Computed values

crystal & case & functional & remark & initial-state O 1s binding-energy shift (relative to its element's mean in the defect-free film) [eV] & initial-state O 1s binding-energy shift (relative to the same atom without the defect) [eV] \\
\hline
amorphous In-Ga-Zn-O (In:Ga:Zn = 1:3:6) & O atom (neighbours Ga at 1.88 Å (which has 4 O), Zn at 1.97 Å (4 O), Zn at 2.04 Å (3 O), In at 2.13 Å (5 O); 2.62 Å from the defect) at an O vacancy holding one H (charge +1; as H on metal; the missing O was bonded to 1 Ga and 3 Zn; nearest metals Zn at 1.8 Å, Zn at 1.8 Å, Zn at 2.7 Å, Zn at 2.9 Å and Ga at 2.9 Å) & r²SCAN & not checked against measurements; a learned potential made the glass; includes a lasting rearrangement of the glass; without the cell's charged background, about 0.2 eV higher per unit of positive charge; with the core hole its sign may differ & 0.87 & 0.18 \\
amorphous In-Ga-Zn oxide (In:Ga:Zn = 1:3:2) & O atom (bonded to 1 In, 1 Ga and 2 Zn; 2.78 Å from the defect) at interstitial H (charge -1; as H on metal; nearest metals In at 1.8 Å, In at 2.3 Å, Ga at 2.4 Å, Ga at 2.7 Å and Ga at 3.1 Å) & r²SCAN & not checked against measurements; a learned potential made the glass; usually not the lowest form at this charge; includes a lasting rearrangement of the glass; without the cell's charged background, about 0.2 eV higher per unit of positive charge; with the core hole its sign may differ & 0.25 & 0.01 \\
amorphous In-Ga-Zn-O (In:Ga:Zn = 3:2:1) & O atom (bonded to 1 In, 1 Ga and 1 Zn; 3.72 Å from the defect) at an O vacancy (charge +2; the missing O was bonded to 1 Ga and 3 Zn; nearest metals Zn at 2.4 Å, Zn at 2.5 Å, Zn at 2.6 Å, Ga at 2.7 Å and In at 3.1 Å) & r²SCAN & not checked against measurements; a learned potential made the glass; without the cell's charged background, about 0.2 eV higher per unit of positive charge; with the core hole its sign may differ & 0.28 & 0.29 \\
a-GaZnO (Ga:Zn = 2:1) & O atom (bonded to 2 Ga and 1 Zn; 3.24 Å from the defect) at an O vacancy with one H 2.6 Å away (charge -1; as H on metal; the missing O was bonded to 3 Ga; the metals nearest to the vacant site are Ga at 1.4 Å, Ga at 1.6 Å, Ga at 2.2 Å, Ga at 3.4 Å and Zn at 3.4 Å) & r²SCAN & not checked against measurements; a learned potential made the glass; metals trap two of the electrons; without the cell's charged background, about 0.2 eV higher per unit of positive charge; with the core hole its sign may differ & -0.23 & -0.23 \\
glassy Ga$_2$O$_3$ & O atom (bonded to 3 Ga; 3.07 Å from the defect) at an O vacancy holding one H (charge +1; as H on metal; the missing O was bonded to 3 Ga; nearest metals Ga at 1.9 Å, Ga at 1.9 Å, Ga at 2.2 Å, Ga at 3.2 Å and Ga at 3.4 Å) & r²SCAN & not checked against measurements; a learned potential made the glass; without the cell's charged background, about 0.2 eV higher per unit of positive charge; with the core hole its sign may differ & -0.58 & 0.04 \\
amorphous Ga-Zn oxide (Ga:Zn = 1:5) & O atom (bonded to 1 Ga and 2 Zn; to 1 Ga and 3 Zn without the defect; 3.87 Å from the defect) at interstitial H (charge -1; as a hydroxyl; nearest metals Zn at 2.3 Å, Zn at 2.5 Å, Zn at 2.8 Å, Zn at 3.0 Å and Zn at 3.4 Å) & r²SCAN & not checked against measurements; a learned potential made the glass; metals trap two of the electrons, and in HSE06 such forms are almost never as stable as charge +1; includes a lasting rearrangement of the glass; without the cell's charged background, about 0.2 eV higher per unit of positive charge; with the core hole its sign may differ & -0.11 & -0.35 \\
a-InGaO (In:Ga = 1:5) & O atom (bonded to 1 In and 2 Ga; 2.85 Å from the defect) (the higher in shift of 2 such) at an O vacancy holding two H (charge +2; as one H on metal and a hydroxyl; the missing O was bonded to 3 Ga; nearest metals Ga at 1.9 Å, Ga at 1.9 Å, Ga at 3.1 Å, Ga at 3.8 Å and Ga at 3.9 Å) & r²SCAN & not checked against measurements; a learned potential made the glass; without the cell's charged background, about 0.2 eV higher per unit of positive charge; with the core hole its sign may differ & 0.55 & 0.21 \\
amorphous In-Ga-Zn-O (In:Ga:Zn = 2:1:3) & O atom (bonded to 4 In; 3.06 Å from the defect) at an O vacancy holding one H (charge -1; as H on metal; the missing O was bonded to 2 In and 2 Zn; nearest metals Zn at 1.7 Å, In at 1.8 Å, Zn at 2.0 Å, In at 2.4 Å and In at 3.5 Å) & r²SCAN & not checked against measurements; a learned potential made the glass; it may ionize in a larger cell; metals trap two of the electrons, and in HSE06 such forms are almost never as stable as charge +1; without the cell's charged background, about 0.2 eV higher per unit of positive charge; with the core hole its sign may differ & -0.01 & -0.07 \\
a-GaZnO (Ga:Zn = 5:1) & O atom (bonded to 3 Ga; 2.71 Å from the defect) at an O vacancy (charge +2; the missing O was bonded to 3 Ga; nearest metals Ga at 1.9 Å, Ga at 2.2 Å, Ga at 2.3 Å, Ga at 3.0 Å and Ga at 3.5 Å) & r²SCAN & not checked against measurements; a learned potential made the glass; without the cell's charged background, about 0.2 eV higher per unit of positive charge; with the core hole its sign may differ & -0.06 & 0.10 \\
a-InZnO (In:Zn = 1:5) & O atom (bonded to 4 Zn; 3.78 Å from the defect) at an O vacancy holding one H (charge +1; as H on metal; the missing O was bonded to 2 In and 2 Zn; nearest metals Zn at 1.9 Å, In at 2.2 Å, In at 2.4 Å, Zn at 2.7 Å and Zn at 3.6 Å) & r²SCAN & not checked against measurements; a learned potential made the glass; without the cell's charged background, about 0.2 eV higher per unit of positive charge; with the core hole its sign may differ & 0.01 & 0.04 \\
a-GaZnO (Ga:Zn = 1:1) & O atom (bonded to 3 Ga and 1 Zn; to 2 Ga and 1 Zn without the defect; 2.92 Å from the defect) at an O vacancy (charge +2; the missing O was bonded to 2 Ga and 1 Zn; nearest metals Zn at 2.0 Å, Ga at 2.2 Å, Ga at 2.9 Å, Zn at 3.3 Å and Ga at 3.5 Å) & r²SCAN & not checked against measurements; a learned potential made the glass; without the cell's charged background, about 0.2 eV higher per unit of positive charge; with the core hole its sign may differ & 0.67 & 0.15 \\
a-GaZnO (Ga:Zn = 1:2) & O atom (bonded to 1 Ga and 2 Zn; 2.76 Å from the defect) at an O vacancy (charge 0; the missing O was bonded to 1 Ga and 2 Zn; nearest metals Ga at 1.5 Å, Zn at 1.5 Å, Zn at 1.9 Å, Ga at 3.0 Å and Zn at 3.3 Å) & r²SCAN & not checked against measurements; a learned potential made the glass; with the core hole its sign may differ & -0.65 & 0.15 \\